DFT results

## sodium copper manganese sulfide (Na2Cu2MnS4) [C2/m]
r²SCAN results
average volume per atom: 18 Å³/atom

## Pu3Rb2AsO12 [P1]
r²SCAN results
average volume per atom: 17 Å³/atom